Simulation summary

Q: What does MACE-MPA-0+D3(BJ) (machine-learned potential) give for MgZn5O6 (P3m1) (+0.8% biaxial strain in the (10-10) plane)?
A: The ΔE vs. the undeformed cell is 0.867 meV/atom and the average in-plane normal stress (+ tensile, − compressive) is 1.433 GPa.

Q: What does GFN1-xTB (tight binding) give for trigonal Si2GeSn (P3m1) (uniaxial strain ε = -2.25% along [1-100])?
A: The ΔE vs. the undeformed cell is 3.543 meV/atom and the axial stress under uniaxial loading (tensile positive) is -1.972 GPa.

Task: estimate the PBEsol result for tetragonal TiCa2GeN4 (I-4) (-2% (001) biaxial strain).
Answer: ΔE vs. the undeformed cell 3.688 meV/atom and average in-plane normal stress (+ tensile, − compressive) -1.935 GPa

Task: estimate the MACE-MPA-0 (machine-learned potential) result for monoclinic SnGeSi10 (Cm) (-3.6% (010) biaxial strain).
Answer: ΔE vs. the undeformed cell 28.99 meV/atom and average in-plane normal stress (+ tensile, − compressive) -5.899 GPa

Task: estimate the SevenNet-l3i5+D3(BJ) (machine-learned potential) result for orthorhombic SnGeSi2O8 (Cmm2) (uniaxial strain ε = -1% along [100]).
Answer: ΔE vs. the undeformed cell 1.250 meV/atom and axial stress under uniaxial loading (tensile positive) -4.329 GPa

Q: What does MACE-MPA-0 (machine-learned potential) give for VW2 (Fmmm) (-0.8% biaxial strain in the (001) plane)?
A: The ΔE vs. the undeformed cell is 3.162 meV/atom and the average in-plane normal stress (+ tensile, − compressive) is -4.158 GPa.

Q: What does Tersoff (force field) give for monoclinic SiGe (Cm) (uniaxial strain ε = +1.5% along [100])?
A: The ΔE vs. the undeformed cell is 2.088 meV/atom and the axial stress under uniaxial loading (tensile positive) is 2.117 GPa.

Q: What does PBE+D3(BJ) give for monoclinic Sn4S5Se3 (Cm) (uniaxial strain ε = -3% along [010])?
A: The ΔE vs. the undeformed cell is 7.553 meV/atom and the axial stress under uniaxial loading (tensile positive) is -3.483 GPa.

Task: estimate the PBEsol result for orthorhombic BaTeF6 (Fdd2) (uniaxial strain ε = -1% along [010]).
Answer: ΔE vs. the undeformed cell 0.516 meV/atom and axial stress under uniaxial loading (tensile positive) -0.704 GPa

Q: What does GFN1-xTB (tight binding) give for hexagonal Ga3NO3 (P6_3/m) (+2.4% (10-10) biaxial strain)?
A: The ΔE vs. the undeformed cell is 7.329 meV/atom and the average in-plane normal stress (+ tensile, − compressive) is 3.424 GPa.

Task: estimate the PET-OMat-S (machine-learned potential) result for orthorhombic NiPtCoFe (Pmmm) (+1.6% (010) biaxial strain).
Answer: ΔE vs. the undeformed cell 4.154 meV/atom and average in-plane normal stress (+ tensile, − compressive) 3.255 GPa

Q: What does PET-MAD-S 1.6 (machine-learned potential) give for tetragonal Zn2AgCo (P4/mmm) (+0.5% (001) biaxial strain)?
A: The ΔE vs. the undeformed cell is 0.112 meV/atom and the average in-plane normal stress (+ tensile, − compressive) is 0.262 GPa.

Task: estimate the r2SCAN+D4 result for S (P3121) (+2.25% biaxial strain in the (0001) plane, other dimensions held).
Answer: ΔE vs. the undeformed cell 1.057 meV/atom and average in-plane normal stress (+ tensile, − compressive) 0.359 GPa

Q: What does SevenNet-0 (machine-learned potential) give for rhombohedral Pb4SSeTe2 (R3m) (+3% (0001) biaxial strain)?
A: The ΔE vs. the undeformed cell is 9.347 meV/atom and the average in-plane normal stress (+ tensile, − compressive) is 1.575 GPa.

Task: estimate the MACE-MPA-0 (machine-learned potential) result for monoclinic Al5Ga3N8 (Cm) (-0.5% (001) biaxial strain).
Answer: ΔE vs. the undeformed cell 0.612 meV/atom and average in-plane normal stress (+ tensile, − compressive) -1.782 GPa

Task: estimate the MACE-MPA-0 (machine-learned potential) result for orthorhombic Al8MoTi3 (Imm2) (-3% (001) biaxial strain).
Answer: ΔE vs. the undeformed cell 20.44 meV/atom and average in-plane normal stress (+ tensile, − compressive) -7.488 GPa